r2SCAN meta-GGA run on keatite (silica) in P4₃2₁2 finished: ab-plane hole mass = 5.1 m0, m_h* along c = 23 m0
r2SCAN+U+rVV10 run on Rb₃Ag₂NiBr₉ in P3̄m1 finished: shortest Ni–Br bond length = 2.54 Å, shortest Ag–Br bond length = 2.65 Å, shortest Rb–Br bond length = 3.69 Å
r2SCAN meta-GGA run on La7Ru3 in Pnma finished: La 5d partial density of states at the Fermi level per eV per La atom = 0.79, La 4f partial density of states at the Fermi level per eV per La atom = 0.071, Ru 4d partial density of states at the Fermi level per eV per Ru atom = 0.32
r2SCAN+U run on K2MoO2(PO4) in Fmm2 finished: formation energy from the elements = -2.33 eV atom⁻¹
r2SCAN meta-GGA run on NiRh₃Al₄ in P4/mmm finished: V/N = 12.9 Å³/atom
r2SCAN meta-GGA run on ThCr2Si2-type BaRh2As2 in I4/mmm finished: Re(ε) at 633 nm = 4.6, imaginary part of the dielectric function at 633 nm = 11
r2SCAN meta-GGA run on Sc3BiPO in P21/m finished: formation energy from the elements = -1.85 eV atom⁻¹
r2SCAN+rVV10 run on CsRbSnTe₂Se in C2/m finished: Sn 5p orbital occupancy per atom = 2.2, Te 5s orbital occupancy per atom = 1.8, centre of gravity of the occupied Te 5s states with respect to the top of the valence band = -10.13 eV, Te 5p orbital occupancy per atom = 4.7, centre of gravity of the occupied Te 5p states with respect to the top of the valence band = -1.38 eV, Se 4p orbital occupancy per atom = 4.9
r2SCAN meta-GGA run on Sr₆Ag₂N in P2₁/c finished: mean atoms-in-molecules (AIM) basin volume for Sr = 27.7 Å3, mean atoms-in-molecules (AIM) basin volume for Ag = 64.0 Å3, mean atoms-in-molecules (AIM) basin volume for N = 22.6 Å3
r2SCAN+U run on Tl2NpTe2O8 in P-1 finished: shortest Np–O bond length = 1.79 Å, shortest Te–O bond length = 1.86 Å, shortest Tl–O bond length = 2.50 Å
r2SCAN+rVV10 run on C₁₄H₂₀N₄S in P2₁ finished: b-axis electron effective mass = 3.9 m0, electron m* (∥ a) = 19 m0
r2SCAN meta-GGA run on K₂ZnCr₂O₈·2H₂O in C2/c finished: V/N = 12.1 Å³/atom
r2SCAN+rVV10 shifted to the HSE06 gap run on K2PdBr2Cl2 in Pmm2 finished: computed energy difference ΔE (absorption onset minus band gap) = 0.94 eV, direct absorption onset at α = 10 μm⁻¹ = 4.04 eV, direct contribution to the absorption coefficient at 589 nm = 0.00 per μm, photovoltaic efficiency limit of a 0.5 μm film from direct optical transitions = 1.5 %
r2SCAN meta-GGA run on MnCoAl₂ in I4/mmm finished: Mn 3d orbital occupancy per atom = 5.9, mean energy of the filled manganese 3d states measured from the Fermi level = -2.72 eV, Co 3d orbital occupancy per atom = 8.0, mean energy of the filled cobalt 3d states measured from the Fermi level = -1.89 eV, Al 3p orbital occupancy per atom = 2.4, mean energy of the filled aluminum 3p states measured from the Fermi level = -4.11 eV
r2SCAN+rVV10 run on BaCa₅As₄ in C2/m finished: effective mass of holes at 3° to the c-axis = 0.45 m0, hole effective mass along [010] = 0.97 m0, effective mass of holes at 3° to the bc-plane normal = 6.4 m0
r2SCAN meta-GGA run on FrReF₈ in P4/nmm finished: V/N = 16.6 Å³/atom
r2SCAN+U run on K₂MnPO₃F₄ in P2₁/c finished: energy separation to the next valence band of the same spin = 0.07 eV
r2SCAN meta-GGA run on ScZrNi in Pnma finished: Sc 3d partial density of states at the Fermi level per eV per Sc atom = 0.76, Zr 4d partial density of states at the Fermi level per eV per Zr atom = 0.70, Ni 3d partial density of states at the Fermi level per eV per Ni atom = 0.28
r2SCAN meta-GGA run on BaRh₂Sn₂ in Fddd finished: computed energy gap including spin-orbit interaction = 0.00 eV
r2SCAN meta-GGA run on CaLaPdGa in Amm2 finished: interband ε_2 at 3 eV = 7.5, interband ε_2 at 5 eV = 5.8
r2SCAN meta-GGA run on clinoenstatite (magnesium metasilicate) in P2₁/c finished: energy offset between the first and second valence bands = 0.00 eV
r2SCAN meta-GGA run on Nb₆AlSn in Pm3̄ finished: interband ε_2 at 3 eV = 21, interband ε_2 at 5 eV = 10
r2SCAN meta-GGA run on FrInPb in P4/nmm finished: absorption cross section per unit volume of a small sphere in water from 400 to 700 nm = 17 μm²/μm³, absorption cross section per unit volume of a small sphere in water from 700 to 1350 nm = 5.3 μm²/μm³
r2SCAN shifted to the HSE06 gap run on Na₃LiPb₂O₆ in C2/m finished: refractive index at 589 nm normal to the ab plane = 2.01, index of refraction along b at a wavelength of 589 nm = 2.10, n_a(589 nm) = 2.11
r2SCAN meta-GGA run on Sc₃In₂ in R3̄m finished: interband ε_2 at 0.5 eV = 50, interband ε_2 at 0.75 eV = 33, interband ε_2 at 1 eV = 26, interband ε_2 at 1.25 eV = 26, interband ε_2 at 1.5 eV = 18, interband ε_2 at 2 eV = 17
r2SCAN meta-GGA run on Ba6RhPtAu2 in R3 finished: average QTAIM charge of Ba = 1.06 e, average QTAIM charge of Rh = -1.81 e, average QTAIM charge of Pt = -1.73 e, average QTAIM charge of Au = -1.41 e
r2SCAN meta-GGA run on Sr₂LaAu₂ in P4/mbm finished: absorption cross section per unit volume of a small sphere in water from 400 to 700 nm = 40 μm²/μm³, absorption cross section per unit volume of a small sphere in water from 700 to 1350 nm = 6.4 μm²/μm³
r2SCAN+U+rVV10 run on Rb₂TlCrBr₆ in P2₁/c finished: centre of gravity of the occupied Cr 3d states with respect to the top of the valence band = -2.28 eV, Br 4p orbital occupancy per atom = 5.5, centre of gravity of the occupied Br 4p states with respect to the top of the valence band = -1.67 eV
r2SCAN+rVV10 run on C₁₃H₁₃N₃O₅ in P1̄ finished: C 2p orbital occupancy per atom = 2.7, centre of gravity of the occupied C 2p states with respect to the top of the valence band = -5.29 eV, H 1s orbital occupancy per atom = 0.6, centre of gravity of the occupied H 1s states with respect to the top of the valence band = -6.26 eV, O 2p orbital occupancy per atom = 4.5, centre of gravity of the occupied O 2p states with respect to the top of the valence band = -4.54 eV
r2SCAN meta-GGA run on Sc₂ZrNi₄Si₄ in Immm (remark: metallic, and in good metals electrons carry most of the heat) finished: K/G = 1.47, longitudinal wave velocity = 7.35 km/s, shear sound velocity = 4.39 km/s, v_m = 4.86 km/s, Θ_D = 600 K, minimum lattice thermal conductivity = 1.5 W m-1 K-1
r2SCAN meta-GGA run on SrCuIn₂ in Cmcm finished: Cu quadrupolar coupling magnitude = 7.29 MHz, frequency of the uppermost Cu NQR line = 3.72 MHz, EFG V_zz (In) = 8.66 ×10²¹ V/m², η of the EFG at In = 0.50, In quadrupolar coupling magnitude = 162 MHz, frequency of the uppermost In NQR line = 26.4 MHz
r2SCAN meta-GGA run on LaYPd₄Ga₂ in Pmc2₁ finished: unscreened plasma frequency = 2.71 eV, RMS Fermi velocity = 3.67 ×10⁵ m/s, λ × ρ_0 = 26.2 ×10⁻¹⁶ Ω m², ω_p,min = 2.26 eV, largest principal plasma frequency = 3.26 eV, resistivity–mean free path product along the best axis = 18.6 ×10⁻¹⁶ Ω m²